First-principles data

Compound  Symmetry  Functional  Result
NaAg₂HfF₈  P2/m, No. 10  r²SCAN+rVV10  sizes of spin moments (with spin-orbit coupling, Ag) 0.30 μB
CrSnSe₃  P2₁/m, No. 11  r²SCAN+rVV10  calculated band gap 0.00 eV
NiNbO₄  P2/c, No. 13  r²SCAN+U  net moment 0.17 μB/atom
K₃Au₃Bi₂  R-3m, No. 166  r²SCAN+rVV10  mean electron mass 0.19 m_e
NaCa₂AcS₄  P2/m, No. 10  r²SCAN+rVV10  distance to the next valence band 0.01 eV
Ni9Ga2Sn  P4/mmm  DFT (r2SCAN)  colour CIELAB (L*) 86; colour CIELAB (a*) -4; colour CIELAB (b*) 8; colour CIELAB (C*) 9
C₄H₅N₃I₂  P-1, No. 2  r²SCAN+rVV10  elastic constant (C11) 51.8 GPa; elastic constant (C12) 8.1 GPa; elastic constant (C13) 3.2 GPa; elastic constant (C22) 25.9 GPa; elastic constant (C23) 4.1 GPa; elastic constant (C33) 17.0 GPa
Tb₁₂Re₅C₁₅  P-62m, No. 189  DFT (r2SCAN)  unscreened plasma energy of free electrons 1.39 eV; lowest plasmon 17.04 eV; sunlight absorbed by an opaque piece 57 %; daylight through a 10 nm film 31 %; width of hyperbolic range 0.00 eV; mean interband ε2 from 800 to 2500 nm 13
Y₅RuPd₄  P4/mmm, No. 123  DFT (r2SCAN)  interband ε2 (3 eV) 6.3; interband ε2 (5 eV) 8.9
Mn₃Pd₅Sn₂  R-3m, No. 166  DFT (r2SCAN)  calculated band gap with spin-orbit coupling 0.00 eV
CsPuVCl₆  P312, No. 149  r²SCAN+U  volume 35.0 Å³/atom
Y₁₂Ni₅In  Immm, No. 71  DFT (r2SCAN)  elastic constant (C11) 97.5 GPa; elastic constant (C12) 32.9 GPa; elastic constant (C13) 42.7 GPa; elastic constant (C22) 96.0 GPa; elastic constant (C23) 36.6 GPa; elastic constant (C33) 107 GPa